rearranged form of amorphous HfO2 with F, then modified (added HF: 3.3 per nm²), recoil ejection of OH from the surface, 1.19 nm² cell, 0 K, one simulation of a 8.114 eV kick along the outward normal to the whole OH unit, which is anchored by 3 O-Hf bonds and whose O sits 3.07 Å below the top atom / r2SCAN molecular dynamics (remark: a learned potential made the glass) / z(5.74 fs) − z(0) for OH 0.54 Å / z(12.19 fs) − z(0) for OH 1.07 Å / z(18.68 fs) − z(0) for OH 1.50 Å / z(29.12 fs) − z(0) for OH 2.03 Å / z(42.58 fs) − z(0) for OH 2.54 Å / z(58.92 fs) − z(0) for OH 3.04 Å